Calculated properties

compound	space group	theory	remark	ΔH$_f$ [eV/atom]
Pt2PdSn	P4/mmm	MACE-MPA-0 (machine-learned potential)	-	-0.4
ZrW2Mo2C5	P3m1	SCAN	-	-0.1
YScTi	I4mm	DFT (PBEsol)	-	0.2
LaAg$_3$Al$_2$	P6/mmm	GAM	-	0.0
Ga$_3$BAsBi$_3$	Cm	PET-OMAD-S (machine-learned potential)	-	0.2
Ga$_3$AlAs$_2$N$_2$	P3m1	DFT (PBEsol)	-	-0.1
Pt$_7$Cu	Fm$\bar{3}$m	N12	-	-0.1
Ni$_6$BiSb	Cmmm	r2SCAN meta-GGA	-	0.1
Y2TiMoO8	I-4	DFT (PBEsol)	-	-3.1
K$_4$SiCN$_4$	C2/m	PET-OMat-S (machine-learned potential)	-	-0.4
Ta$_2$WNbC$_2$	Pm	PET-OMat-S (machine-learned potential)	-	-0.5
Ta$_5$Ru$_3$	Cmmm	r2SCAN meta-GGA	-	-0.4
Ga$_3$AlAs$_3$Bi	R3m	PET-MAD-S 1.6 (machine-learned potential)	-	-0.3
BaSn$_2$Te$_3$	P$\bar{3}$m1	rVV10+SOC	-	-0.8
ZrTaNb$_2$N$_4$	P3m1	r2SCAN meta-GGA	-	-1.4
ScZrRuCu	P4mm	r2SCAN meta-GGA	-	-0.5
Cd$_2$PAt	I$\bar{4}$2d	r2SCAN-L	-	-0.4
PbCd3S4	I-42m	DFT (PBEsol)	-	-0.5
La$_3$Y$_3$Zn$_3$AlSn$_2$	Imm2	DFT (PBEsol)	-	-0.5
MgIn$_2$SnN$_4$	I$\bar{4}$2m	HSE06 hybrid DFT	-	-0.1
Ca$_4$Sn$_2$Se$_7$S	Pm	SevenNet-0 (machine-learned potential)	-	-1.3
SrTa$_2$S$_4$O$_2$	C2	HSE06 hybrid DFT	-	-1.9
In$_3$Ga$_4$NAs$_6$	Cm	DFT (PBEsol)	-	-0.2
SrTiPt$_2$Al	I$\bar{4}$m2	r2SCAN meta-GGA	-	-1.0
Al$_2$BiSbO$_8$	Immm	SevenNet-l3i5 (machine-learned potential)	-	-1.9
TiHf2B6	P6/mmm	DFT-LDA	doubtful: it includes the strain energy of another functional's geometry	-1.1
GaPV$_2$O$_8$	C2/m	HSE06 hybrid DFT	-	-2.1
Fe$_3$PtCo$_2$	Cmmm	PET-OMat-S (machine-learned potential)	-	0.0
Sn2PbZnSeTe3	Amm2	HSE06 hybrid DFT	-	-0.4
TaNb$_3$Pt	Cm	DFT-LDA	doubtful: it includes the strain energy of another functional's geometry	-0.3
Pb$_3$SnS$_3$Se	R3m	BEEF-vdW	doubtful: it includes the strain energy of another functional's geometry	-0.6
Au$_4$In$_2$Sn$_3$BiSb$_2$	I$\bar{4}$2m	PET-MAD-S 1.6 (machine-learned potential)	-	-0.1